We ran GGA-PBEsol on CuBa4NaC2O10 [I-42m, #121] (at 6 GPa) and found that its calculated smallest direct gap is 1.797 eV.
We ran optB86b-vdW on BeMgCd4S2Se4 [Cm, #8] and found that its calculated band gap is 0.93 eV.
When Na2CdTe2 (sodium cadmium telluride) [P3m1, #156] is calculated with r²SCAN, the formation energy is -0.88 eV per atom.
When intermetallic HfZr2Pd [P4/mmm, #123] is calculated with GGA-PBEsol, the bulk modulus is 126 GPa.